| crystal | case | theory | shortest N–O bond length, q = +3 [Å] | shortest N–O bond length, q = +2 [Å] | shortest N–O bond length, q = 0 [Å] | shortest N–O bond length, q = -1 [Å] |
|---|---|---|---|---|---|---|
| rhombohedral perovskite AlLaO₃ | nitrogen interstitial defect | DD-RSH-CAM | 1.37 | 1.32 | 1.30 | 1.41 |